DFT results

We ran DFT-r2SCAN on Li at the Σ5 (310)[001] symmetric tilt grain boundary in fcc Cu (most stable site, one solute atom per 0.81 nm²) and found that its minimum Li-Cu distance from the solute is 2.64 Å, its Li solute charge from Bader analysis is 0.86 e and its Li solute Voronoi volume is 14.7 Å^3.